Calculated properties

ScPd₇Ge₂ (I4/mmm, no. 139) | GGA-PBEsol | c33: 235.9 GPa | c44: 50.94 GPa | Poisson's ratio (Voigt–Reuss–Hill average): 0.349 | v_L (polycrystal): 4.945 km s⁻¹ | isotropic aggregate V_S: 2.380 km s⁻¹ | Debye temperature derived from elastic moduli: 317.6 K